r2SCAN-D4//ωB97X-D3(BJ) run on dissociative electron attachment to gas-phase ZnHBr yielding H⁻ and ZnBr (remark: not checked against measurements) finished: 0 K thermochemical threshold energy = 2.60 eV
r2SCAN-D4//ωB97X-D3(BJ) run on gas-phase ion-pair formation e⁻ + TiEtCl3 → TiCl3⁻ + C2H5⁺ + e⁻ (remark: not checked against measurements) finished: 0 K thermochemical threshold energy = 8.61 eV
B2GP-PLYP-D3(BJ)//ωB97X-D3(BJ) run on gas-phase ion-pair process e⁻ + MgI(NH₂) → MgI⁺ + NH₂⁻ + e⁻ (remark: not checked against measurements) finished: 0 K thermochemical threshold energy = 10.24 eV
ωB97M-V//ωB97X-D3(BJ) run on dissociative electron attachment to gas-phase GaCl₂(AsH₃) yielding Cl⁻ and GaCl(AsH₃) (remark: not checked against measurements) finished: 0 K thermochemical threshold energy = -1.39 eV
PBE0-D3(BJ)//ωB97X-D3(BJ) run on gas-phase dissociative electron attachment e⁻ + MoCp(allyl)(CO) → MoCp(CO)⁻ + allyl (remark: not checked against measurements; a ground state's spin is unsure) finished: 0 K thermochemical threshold energy = 2.53 eV
r2SCAN-D4//ωB97X-D3(BJ) run on gas-phase dissociative electron attachment e⁻ + InMe2(StBu) → InMe2⁻ + StBu (remark: not checked against measurements) finished: 0 K thermochemical threshold energy = 1.90 eV
r2SCAN-D4//ωB97X-D3(BJ) run on dissociative ionization of gaseous SbH₂(SiH₃) into SbH(SiH₃) + H⁺ + 2 e⁻ by electron impact (remark: not checked against measurements) finished: 0 K thermochemical threshold energy = 16.31 eV
B2GP-PLYP-D3(BJ)//ωB97X-D3(BJ) run on dissociative ionization of gaseous MoOF₃ into MoF₃ + O⁺ + 2 e⁻ by electron impact (remark: not checked against measurements) finished: 0 K thermochemical threshold energy = 19.84 eV
r2SCAN-D4//ωB97X-D3(BJ) run on gas-phase ion-pair formation e⁻ + AlCl2(NHtBu) → AlCl(NHtBu)⁺ (rearranged) + Cl⁻ + e⁻ (remark: not checked against measurements) finished: 0 K thermochemical threshold energy = 8.02 eV
B2GP-PLYP-D3(BJ)//ωB97X-D3(BJ) run on gas-phase dissociative ionization e⁻ + TiCl4(PMe3) → TiCl4 + PMe3⁺ + 2 e⁻ (remark: not checked against measurements) finished: 0 K thermochemical threshold energy = 8.64 eV
B2GP-PLYP-D3(BJ)//ωB97X-D3(BJ) run on the gas-phase dissociative electron attachment e⁻ + IrBr3 → IrBr2⁻ + Br (remark: not checked against measurements) finished: 0 K thermochemical threshold energy = -0.98 eV
r2SCAN-D4//ωB97X-D3(BJ) run on gas-phase dissociative electron attachment e⁻ + Si(nBu)F2 → SiF2 + nBu⁻ (remark: not checked against measurements) finished: 0 K thermochemical threshold energy = 1.96 eV